Simulation summary

Tl3BiSc2S6 [C2/m] by r2SCAN -> hole effective mass mh* normal to the (001) plane 0.22 m₀, m*h,b 0.68 m₀, mh* (∥ a) 0.70 m₀
Tl3La2HoS6 [#12] by r²SCAN+rVV10 -> ΔE(VB1–VB2) 1.04 eV
Tl2Sn2Si2O7 [#164] by r2SCAN -> rigidity modulus 24.3 GPa, elastic modulus 62.8 GPa, ν 0.29, crystallographic density Dx 6.22 g cm⁻³, bulk modulus −V(∂P/∂V) 43.4 GPa, universal anisotropy factor AU 1.9
K2CoCl2F2 [#12] by r²SCAN+U shifted to the HSE06 gap -> RI (long-wavelength limit) 1.59, electronic part of the relative permittivity (εel) 2.52, refractive index at a wavelength of 589 nm 1.60, double refraction at long wavelengths 0.056, birefringence at a wavelength of 589 nm 0.061, reciprocal dispersive power 53
C22H40N2O4 [#2] by HSE06 -> computed direct band gap 4.79 eV, computed SOC-corrected band gap 4.78 eV
La2Cu3Si5 [#72] by r2SCAN -> 400–700 nm absorption cross section per volume of a sphere in water in the small-particle limit 13 μm²/μm³, 700–1350 nm absorption cross section per volume of a sphere in water in the small-particle limit 4.3 μm²/μm³
Ag6Ga [R-3] by r2SCAN -> mean atoms-in-molecules (AIM) basin volume for Ag 17.5 Å^3, mean atoms-in-molecules (AIM) basin volume for Ga 15.4 Å^3
FeC4O4·2H2O [#148] by r²SCAN+U+rVV10 -> effective density of states for holes at T = 300 K 4.1e+19 cm⁻³, ΔE to next VB (same spin) 0.10 eV, E_VBM − E_VBM(opposite spin) 0.08 eV
MgAgGa2 [#139] by r2SCAN -> cell volume per atom 17.6 Å³/atom
Zr4Fe2Al5 [P2/m] by r2SCAN -> principal EFG component Vzz at the Fe site 5.20 ×10²¹ V/m², EFG asymmetry parameter η at the Fe site 0.36
Ac2NiRhO6 [#14] by r²SCAN+U -> hull distance 0.0 meV per atom, crystallographic density Dx 9.24 g cm⁻³, formation enthalpy with spin-orbit coupling -2.500 eV per atom
Y3NiIn3Ga2 [#189] by r2SCAN -> imaginary dielectric function ε2 (interband only) at 3 eV 22, imaginary dielectric function ε2 (interband only) at 5 eV 8.1